Task: estimate the r²SCAN result for CuLiS(101) surface (space group #131) (9.5 Å thick film).
Answer: EA 2.34 eV

Q: What does HSE06 give for a v_Te⁰ center (next to 2 Bi and 1 Sb) in a sheet of BiSbSeTe₂ (20-atom simulation cell) (remark: doubtful)?
A: The EA is 4.08 eV.

Task: estimate the rev-vdW-DF2 result for ordered InP₀.₂As₀.₈(11-20) surface (space group #160) (8.6 Å thick film).
Answer: EA 4.21 eV

Q: What does HSE06 give for ordered Sn₀.₅Ge₀.₅(110) surface (space group #216) (film thickness: 4.3 Å, termination: H)?
A: The EA is 3.02 eV.

Q: What does GGA-PBEsol give for ordered HgSe₀.₅Te₀.₅(11-20) surface (space group #156) (4.5 Å thick film)?
A: The EA is 3.77 eV.

Q: What does HSE03 give for zinc-blende InSb(110) surface (space group #216) (6.9 Å thick film)?
A: The EA is 4.26 eV.
When the (110) surface of InSb (F-43m) is measured, the electron affinity is 4.59 eV (single crystal, (110) face, photoelectric threshold minus gap).

Task: estimate the PBE+D3(BJ) result for the (110) surface of rock-salt MgS (space group Fm-3m) (11.0 Å film).
Answer: EA 3.69 eV

Q: What does PBE+D3(BJ) give for a two-dimensional (2D) nanosheet of ordered InGa₀.₅Al₀.₅Se₃ (space group #8) (1 monolayer)?
A: The EA is 4.24 eV.